First-principles data

## CH₂ on the N/Ti-terminated (100) surface of TiN
rev-vdW-DF2 results
shortest bond from adsorbate C to surface N: 1.46 Å
shortest bond from adsorbate C to surface Ti: 2.17 Å
longest C-H bond length within the adsorbate: 1.12 Å